DFT results

| Crystal | Space group | System | Theory | Result |
|---|---|---|---|---|
| Hf2Zr3Rh3 | Immm | (100) surface, 5.1 Å film | GGA-PBEsol | density of states within about 0.2 eV of the Fermi energy 0.879 states/eV per atom |
| CrAl₇ | Fm-3m | neutral Cr vacancy, periodic cell with 32 atoms | mBEEF | density of states within about 0.4 eV of the Fermi energy 0.360 states/eV per atom; degree of spin polarisation around EF 0.56 %; net spin magnetization integrated over the cell 10.9 μB; maximum local spin moment 3.432 μB |